{"formula": "BaTiN2", "sg": "Pbca", "xc": "r2SCAN+rVV10", "modulus of rigidity (G) [GPa]": 27, "tensile modulus [GPa]": 74}
{"formula": "PtCu3Be4", "sg": "Im-3m", "xc": "r2SCAN meta-GGA", "incompressibility [GPa]": 171}
{"formula": "GaZrCl (gallium zirconium chloride)", "sg": "P4/nmm, #129", "xc": "r2SCAN meta-GGA", "incompressibility [GPa]": 41}
{"formula": "Pt3AuSb8", "sg": "R-3", "xc": "r2SCAN meta-GGA", "mean formation energy of a set of vacancies [eV]": 1.74}
{"formula": "BiAlWO₆ (bismuth aluminum tungsten oxide)", "sg": "P31c, #159", "case": "N dopant on an O site (N_O)", "xc": "the study of a defect in DD-RSH-CAM (with r2SCAN's lattice and size correction)", "donor level below the CBM (DD-RSH-CAM) [eV]": 2.85, "acceptor charge transition level (CTL) of the defect above E_V in DD-RSH-CAM [eV]": 1.48, "DD-RSH-CAM depth of the defect's deepest level from the nearer band edge [eV]": 1.48}
{"formula": "Zr₂GeO₆", "sg": "P321, #150", "xc": "r2SCAN meta-GGA", "average surface energy of the equilibrium crystal shape [J/m²]": 1.38, "fraction of the Wulff shape covered by the predominant {hkl} family [%]": 63, "flatness of the equilibrium crystal habit": 1.01, "degree of elongation of the equilibrium particle shape": 1, "sphericity Ψ of the equilibrium particle shape": 0.96, "E_f of a 5 nm nanoparticle [eV per atom]": -2.934}
{"formula": "GaZrF7", "sg": "Cmme", "xc": "r2SCAN meta-GGA", "net magnetization [μ_B/atom]": 0.00}
{"formula": "CsCuTeS7", "sg": "C2", "xc": "r2SCAN+rVV10", "remark": "with spin-orbit coupling", "E_compound − E_competing phases [meV/atom]": 92}